Calculated properties

Ga₃PdZr₂ (space group Cm, no. 8), (001) surface
functional: RPBE
remark: on the second side of (001), next to Ga, Pd and Zr
Ea(N₂(g) dissociative adsorption, RPBE): 0.86 eV
activation barrier Ea for N₂(ads) dissociation calculated with the RPBE functional: 1.28 eV
RPBE transition-state energy for N₂ dissociation: 0.858 eV
RPBE dissociative adsorption energy of N₂ (adjacent fragments): -0.33 eV

tetragonal Fe3B (space group I-4), (110) surface
functional: RPBE
remark: on (110), next to B and Fe
Ea(N₂(g) dissociative adsorption, RPBE): 1.46 eV
RPBE transition-state energy for N₂ dissociation: 1.46 eV
RPBE dissociative adsorption energy of N₂ (adjacent fragments): -0.30 eV

Be₄MnTi (space group F4̄3m, no. 216), (111) surface
functional: RPBE
remark: on the Ti side of (111), nearest to Ti
Ea(N₂(g) dissociative adsorption, RPBE): 0.02 eV

AcZn (space group Pm-3m), (110) surface
functional: RPBE
remark: on (110), next to Ac and Zn
Ea(N₂(g) dissociative adsorption, RPBE): 0.82 eV
RPBE dissociative adsorption energy of N₂ (adjacent fragments): -1.65 eV

MgN₅Ti₄ (space group I4/m, no. 87), (001) surface
functional: RPBE
remark: on (001), next to N and Ti
Ea(N₂(g) dissociative adsorption, RPBE): 4.20 eV
RPBE transition-state energy for N₂ dissociation: 4.199 eV
RPBE dissociative adsorption energy of N₂ (adjacent fragments): 3.10 eV

Co₄Fe₃Ge (space group Im3̄m, no. 229), (110) surface
functional: RPBE
remark: on the FeCo side of (110), next to Co and Fe
Ea(N₂(g) dissociative adsorption, RPBE): 1.37 eV
activation barrier Ea for N₂(ads) dissociation calculated with the RPBE functional: 1.52 eV
RPBE transition-state energy for N₂ dissociation: 1.373 eV
RPBE dissociative adsorption energy of N₂ (adjacent fragments): -0.79 eV

Gd₃InN (space group Pm3̄m, no. 221), (100) surface
functional: RPBE
remark: on the Gd2N side of (100), with the saddle 0.59 eV below the gas
Ea(N₂(g) dissociative adsorption, RPBE): 0.00 eV